DFT results

Formula; System; Method; Remark; Result
w-AlN:B with B at 4.17% of cation sites; (0001) film, biaxial strain ε = +1%, one quasi-random cation arrangement in an Al₄₆B₂N₄₈ cell; r2SCAN+rVV10; not checked against measurements; longitudinal sound speed along c at open circuit 11.05 km/s
Al monomer on Ag(111); -; RPBE; the same calculation in r2SCAN+rVV10 missed its lab check on barriers; hopping diffusion barrier in the easiest direction 0.049 eV